Computed values

tetragonal VPt in P4/mmm | SCAN (remark: doubtful: it includes the strain energy of another functional's geometry) | energy relative to the Pmma phase: -33.53 meV atom⁻¹